Computed values

crystal & case & functional & remark & result \\
\hline
Si(100)-(2×1), with one H on each dimer atom, carrying the product of Si-H* + MoCl5 → Si-MoCl4* + HCl & reaction MoCl4* + H2 → MoHCl3* + HCl, in-plane cell area 1.18 nm² & optB88-vdW//r2SCAN+rVV10 & not checked against measurements & activation energy from the adsorbed state 0.95 eV; transition-state level, with the zero of energy at the separated reactants 0.90 eV; final-state energy with products adsorbed, relative to reactants at infinite separation 0.80 eV; energy of the separated products relative to the separated reactants 1.05 eV; energy of desorption of the volatile product 0.25 eV \\
amorphous SiO$_{2}$ with an areal OH density of 4.1 groups/nm² & reaction O-H* + O-SiPh(OMe)2* → (O)2SiPh(OMe)* + MeOH (later ligand exchange; following O-H* + SiPh(OMe)3 → O-SiPh(OMe)2* + MeOH; the grafted Si is bonded to one O of the surface), in-plane supercell area 1.45 nm² & r2SCAN+rVV10 & this method missed its lab check on barriers; a lower path may exist; may be largely strain; one patch of a glass that a learned potential made & reaction barrier 1.76 eV; reverse barrier from the adsorbed products 0.78 eV \\
Si$_{0.5}$Ge$_{0.5}$(100)-(2×1) surface, each dimer atom capped by one Cl & etch step (*Si)SiCl3 + H(g) → *Si• + SiHCl3(g) (H• breaking the last Si-Si back bond; once the site has reacted with 2 Cl2), 1.22 nm² slab cell & RPBE//r2SCAN+rVV10 & r2SCAN+rVV10 missed its lab check on barriers; includes the strain of a crowded layer; one random arrangement of the alloy; semilocal DFT tends to lower or remove radicals' barriers; the saddle covers only part of the step & activation barrier relative to the adsorbed state 0.45 eV; relative energy of the transition state, with the separated reactants as zero 0.52 eV; overall activation barrier including product desorption (maximum energy increase from any state to a subsequent one) 0.52 eV \\
β-Si$_{3}$N$_{4}$(0001), surface coverage 6.0 NH$_{2}$ nm⁻² and 6.0 NH nm⁻² & reaction N-H* + Hf(NMe2)4 → N-Hf(NMe2)3* + HNMe2 (first ligand exchange), in-plane supercell area 1.50 nm² & HSE06-D3(BJ)//r2SCAN+rVV10 & r2SCAN+rVV10 missed its lab check on barriers & activation barrier relative to the adsorbed state 0.75 eV; ΔE‡ measured from the infinitely separated reactants -0.20 eV; reverse barrier from the adsorbed products 0.59 eV; effective energy barrier including the desorption step (largest climb from any state to any later state) 0.75 eV \\